Calculated properties

crystal	space group	case	functional	remark	substitution energy [eV]
intermetallic Y$_2$Pt$_3$Cu	P6$_3$/mmc, #194	yttrium-site lanthanum (LaY), 1/12 substitution	PET-OMat-S (machine-learned potential)	-	0.32
CaF2-type nickel disilicide	-	silicon-site copper (CuSi), 1/32 substitution	AM05	doubtful: it includes the strain energy of another functional's geometry	-0.38
LiNb3O8	Cmcm	Pb substituting for Li, 1 in 4	DFT-HSE06	-	3.02
ZrNbRuC (zirconium niobium ruthenium carbide)	P-6m2, #187	niobium-site tungsten (WNb), 1/8 substitution	MS1	doubtful: it includes the strain energy of another functional's geometry	0.91
chalcopyrite zinc tin arsenide	I-42d, #122	zinc-site scandium (ScZn), 1/8 substitution	PET-MAD-S 1.6 (machine-learned potential)	-	-0.94
tetragonal lead(II) oxide	-	lead-site niobium (NbPb), 1/16 substitution	DFT-HSE06	doubtful: it includes the strain energy of another functional's geometry	-0.71
ordered SnS$_{0.75}$Se$_{0.5}$Te$_{0.75}$	Cm, #8	tin-site antimony (SbSn) (next to 3 S, 2 Se and 1 Te), 1/8 substitution	MS-PBEl	doubtful: it includes the strain energy of another functional's geometry	0.78
BaLaSi2	P21/m	Hf substituting for Ba, 1 in 8	DFT-PBEsol	-	1.52
intermetallic VRuGa	I4mm, #107	vanadium-site tungsten (W$_{V}$), 1/9 substitution	DFT-HSE06	-	1.14
gallium(III) oxide	R3m, #160	gallium-site tin (SnGa) (5-fold site), 1/14 substitution	DFT-r2SCAN	doubtful: two programs disagree under PBEsol	3.26
ordered Hf$_{0.75}$Ti$_{0.25}$S$_{0.5}$Se$_{1.5}$	P3m1, #156	selenium-site bismuth (BiSe) (site 4 of 6), 1/18 substitution	HSE06+D3(BJ)	-	3.10
intermetallic ZrTi$_2$Mo	P4/mmm, #123	titanium-site vanadium, 1/16 substitution	r2SCAN+D3(BJ)	-	0.10
D022 niobium trialuminide	I4/mmm, #139	niobium-site bismuth (BiNb), 1/9 substitution	DFT-PBEsol	-	5.34
BaSrRhO3	C2/m	N substituting for O (site 2 of 3), 1 in 18	vdW-DF2	doubtful: it includes the strain energy of another functional's geometry	4.55
LuAP	Imma, #74	aluminum-site silicon (SiAl), 1/8 substitution	BEEF-vdW	doubtful: it includes the strain energy of another functional's geometry	4.27
BaAl$_2$S$_2$Se$_2$	Cccm, #66	sulfur-site oxygen (OS), 1/8 substitution	DFT-r2SCAN	-	-1.95
intermetallic NbIr$_7$	Fm-3m, #225	iridium-site ruthenium (RuIr) (next to 12 Ir), 1/28 substitution	DFT-HSE06	doubtful	-0.23
Hf$_4$AuGaN$_2$ (hafnium gold gallium nitride)	P-6m2, #187	gallium-site germanium (GeGa), 1/4 substitution	r2SCAN+rVV10	-	-0.07
Sc$_2$GeTe	R3m, #160	tellurium-site selenium (SeTe), 1/7 substitution	DFT (LDA)	doubtful: it includes the strain energy of another functional's geometry	-0.62
intermetallic LaPd$_4$ZnAl$_2$	R-3m, #166	zinc-site indium (InZn), 1/4 substitution	BLYP	doubtful: it includes the strain energy of another functional's geometry	1.23
Ba$_2$GeBi$_2$	C2/m, #12	barium-site strontium (SrBa) (10-fold site), 1/12 substitution	WC	doubtful: it includes the strain energy of another functional's geometry	0.36
Au$_2$Sn$_2$Sb (gold tin antimonide)	Cmc2$_1$, #36	tin-site silicon (SiSn) (next to 3 Au and 1 Sb), 1/12 substitution	DFT (LDA)	doubtful: it includes the strain energy of another functional's geometry	0.22
Hf2Nb2S7Te	Cm	As substituting for S (site 2 of 7), 1 in 14	MACE-MPA-0 (machine-learned potential)	doubtful: it includes the strain energy of another functional's geometry	1.64
ditellurium bromide	Pnma, #62	bromine-site iodine (IBr) (site 2 of 2), 1/16 substitution	PET-MAD-S 1.6+D3(BJ) (machine-learned potential)	-	0.25